{"compound": "Na5IO4Cl2", "space_group": "Amm2, #38", "method": "HSE06", "theoretical least direct gap [eV]": 4.66, "theoretical band gap with spin-orbit coupling [eV]": 4.63, "theoretical least direct gap with spin-orbit coupling [eV]": 4.65}
{"compound": "CsInNpCl6", "space_group": "P312, #149", "method": "HSE06", "theoretical least direct gap [eV]": 2.38}
{"compound": "Cs2NaNbF6", "space_group": "Fm-3m, #225", "method": "HSE06", "theoretical least direct gap [eV]": 2.31}
{"compound": "NaAuNpSe3", "space_group": "Cmcm, #63", "method": "HSE06", "theoretical least direct gap [eV]": 1.54}
{"compound": "K3Mg2Cl6F", "space_group": "I4/mmm", "method": "HSE06", "theoretical least direct gap [eV]": 6.72, "theoretical band gap with spin-orbit coupling [eV]": 6.52}
{"compound": "NaHfCl14", "space_group": "P1, #1", "method": "HSE06", "theoretical least direct gap [eV]": 1.33, "theoretical band gap with spin-orbit coupling [eV]": 1.27}
{"compound": "lutetium oxychloride", "space_group": "R-3m, #166", "method": "HSE06", "theoretical least direct gap [eV]": 6.35, "theoretical band gap with spin-orbit coupling [eV]": 6.01}
{"compound": "Sn2Bi2Po5", "space_group": "P-3m1", "method": "HSE06", "theoretical least direct gap [eV]": 0.08, "theoretical band gap with spin-orbit coupling [eV]": 0.00}